Crystal; System; Method; Remark; ΔE relative to the wurtzite film [meV per formula unit]
indium-doped AlN, hexagonal BN-like polymorph with planarity enforced, 33.3% cation-site doping; on a wurtzite-phase (0001) template at -2% epitaxial strain, single quasirandom Al₃₂In₁₆N₄₈ supercell; DFT-PBEsol; not checked against measurements; 624.0
layered hexagonal polymorph of AlN with its layers kept planar; coherent with the wurtzite (0001) plane under -1% biaxial strain; DFT (LDA); not checked against measurements; 490.9